hydrogen-passivated Ge(100)-2×1 surface with a single H on every dimer atom, surface Ge atom (bonded to 3 Ge, and to Ru of the adsorbate; 1.2 Å below the adsorbate-free surface's top heavy atom; one of 2 alike) beside reacted RuO4 (split into GeHO3Ru (with GeH from the slab, on Ge) and O (on Ge)), 0.78 nm⁻² coverage | PBEsol ΔSCF on r²SCAN+rVV10 geometries (remark: its lab check passed, but had no case like this; a 3p hole stands in for the 3d one; other products may be lower) | BE(Ge 3d5/2) relative to E_vac of the surface prior to adsorption (single-line experimental calibration) 33.63 eV | binding energy offset of the germanium 3d5/2 photoemission peak from the substrate's own peak -0.07 eV
bare Si0.5Ge0.5(100), with buckled dimers (p(2×2)), surface Ge atom (bonded to Si and Ge, and to F and N of the adsorbate; 0.4 Å below the adsorbate-free surface's top heavy atom) beside reacted NF3 (split into FN (on Ge and Si), F (on Si) and F (on Ge)), coverage 0.82 per nm² | HSE06 ΔSCF on r²SCAN+rVV10 geometries (remark: one random arrangement of the alloy; a 3p hole stands in for the 3d one; other products may be lower) | BE(Ge 3d5/2) relative to E_vac of the surface prior to adsorption (single-line experimental calibration) 35.30 eV | binding energy offset of the germanium 3d5/2 photoemission peak from the substrate's own peak 1.36 eV